compound; space group; system; theory; remark; substitutional energy [eV]
Ti3AlC; #166; substitutional Cl impurity at the C site (Cl_C), 1-in-7 replacement; r2SCAN+SOC; doubtful: it includes the strain energy of another functional's geometry; 2.78
Ca3Ag2Zn2P4; #164; substitutional La impurity at the Ca site (La_Ca) (next to 3 Ag, 6 P and 3 Zn), 1-in-9 replacement; BEEF-vdW; -; -0.11
TaTe4; #15; substitutional Lu impurity at the Ta site (Lu_Ta), 1-in-6 replacement; DFT-r2SCAN; doubtful; -2.28
Ti3VC2N2; #123; substitutional Sn impurity at the vanadium site (Sn_V), 1-in-4 replacement; SG4; doubtful: it includes the strain energy of another functional's geometry; 5.26
MoPt6Pd; P4/mmm; Au substituting for Pt (next to 4 Pd and 8 Pt), 1 in 24; PET-MAD-S 1.6 (machine-learned potential); -; 0.26
Zr2Co6B; Fm-3m; Ni substituting for Co, 1 in 24; DFT-r2SCAN; -; -0.26
Mg3HfAu4; #123; substitutional Cd impurity at the Mg site (Cd_Mg) (site 1 of 2), 1-in-12 replacement; MACE-MPA-0 (machine-learned potential); -; 0.82
monoclinic Sr2CaWO6; -; substitutional S impurity at the O site (S_O) (site 1 of 3), 1-in-24 replacement; DFT-r2SCAN; doubtful: the cell isn't fully relaxed; 3.65
Sc6PtSn2; P31m; Cd substituting for Sn, 1 in 12; DFT-r2SCAN; -; 1.28
Fe2AlGe; Pm-3m; Pb substituting for Ge (site 1 of 2), 1 in 8; AM05; doubtful: it includes the strain energy of another functional's geometry; 3.61
Y2Ir3PdGa4; #21; substitutional Ru impurity at the Ir site (Ru_Ir) (4-fold site), 1-in-9 replacement; MACE-MPA-0 (machine-learned potential); -; 0.66
MgZn5S3Te3; #156; substitutional I impurity at the S site (I_S) (next to 4 Zn), 1-in-9 replacement; DFT (LDA); doubtful: it includes the strain energy of another functional's geometry; 1.28
MgRh3B; #5; substitutional Zn impurity at the Mg site (Zn_Mg), 1-in-6 replacement; optB86b-vdW; doubtful: it includes the strain energy of another functional's geometry; 0.64
Ba2ZnO3; #15; substitutional S impurity at the O site (S_O) (site 3 of 4), 1-in-12 replacement; DFT-r2SCAN; -; 1.77
2H-TaS2; -; substitutional Ge impurity at the S site (Ge_S), 1-in-16 replacement; DFT-HSE06; doubtful: it includes the strain energy of another functional's geometry; 2.90
ordered ZrS1.5Se0.5; -; substitutional Cl impurity at the S site (Cl_S) (site 1 of 3) in a sheet, 1-in-18 replacement; optPBE-vdW; doubtful: it includes the strain energy of another functional's geometry; -0.39
AuAl7; #225; substitutional Zn impurity at the Al site (Zn_Al) (next to 12 Al), 1-in-56 replacement; DFT-HSE06; -; 0.26
PtTe; #166; substitutional Re impurity at the Pt site (Re_Pt), 1-in-14 replacement; DFT-HSE06; doubtful: it includes the strain energy of another functional's geometry; 2.52
Cu2SiSe3; #44; substitutional Sb impurity at the Se site (Sb_Se) (next to 3 Cu and 1 Si), 1-in-15 replacement; r2SCAN+SOC; doubtful: it includes the strain energy of another functional's geometry; 1.72
Sr2Ir3AgSn4; P-4m2; Cu substituting for Ag, 1 in 4; MACE-MPA-0 (machine-learned potential); -; -0.05
IrSn2; #225; substitutional As impurity at the Sn site (As_Sn), 1-in-16 replacement; PET-OMAD-S (machine-learned potential); -; 0.44
MoN; #194; substitutional Ge impurity at the Mo site (Ge_Mo) (site 1 of 2), 1-in-16 replacement; MACE-MPA-0 (machine-learned potential); -; 3.36
BaMgLa2O5; #71; substitutional Cs impurity at the Ba site (Cs_Ba), 1-in-5 replacement; DFT-HSE06; doubtful: the run may have ended in a false, metastable or unconverged electronic or spin state; 4.96
ordered AgGa0.5Al0.5Se2; #82; substitutional Sn impurity at the Al site (Sn_Al), 1-in-4 replacement; DFT-PBEsol; -; 1.86